{"formula": "Ba2Pt3Ag6Cd8(01-11) slab", "sg": "R-3m", "xc": "r2SCAN", "surface energy per unit area [J m⁻²]": 0.77}
{"formula": "yttrium oxyorthosilicate(100) slab", "sg": "P21/c", "xc": "r2SCAN", "surface energy per unit area [J m⁻²]": 0.81}
{"formula": "In3AlO6(100) slab", "sg": "Pna21", "xc": "r2SCAN", "surface energy per unit area [J m⁻²]": 1.36}
{"formula": "Heusler Co2MnSi(210) slab", "xc": "r2SCAN", "surface energy per unit area [J m⁻²]": 2.65}
{"formula": "Gd4IrTe3(001) slab", "sg": "P21/m", "xc": "r2SCAN+rVV10", "surface energy per unit area [J m⁻²]": 0.48}
{"formula": "Ca2CdS3(01-13) slab", "sg": "P-3m1", "xc": "r2SCAN+rVV10", "surface energy per unit area [J m⁻²]": 0.71}
{"formula": "SrCa2Cu2ZnSi3(101) slab", "sg": "Cmcm", "xc": "LDA", "surface energy per unit area [J m⁻²]": 1.12}
{"formula": "γ-trigermanium tetranitride(100) slab", "xc": "r2SCAN", "surface energy per unit area [J m⁻²]": 1.92}